[r²SCAN+SOC] platinum, under biaxial strain of +1% in the (110) plane: density of states N(E) averaged over approximately EF ± 0.2 eV = 1.582 states/eV per atom, average Fermi velocity = 4.099 10⁵ m/s, direction-averaged ωp = 7.535 eV, directionally averaged resistivity–mean free path product = 4.388 10⁻¹⁶ Ω m², strain energy = 2.607 meV atom⁻¹, avg. in-plane stress (+ = tension) = 2.939 GPa; vs measured: unstrained Pt (fcc, Fm-3m): plasma energy 5.15 eV (optical)
[TPSS] MoTa3 in Cmcm: density of states N(E) averaged over approximately EF ± 0.2 eV = 1.021 states/eV per atom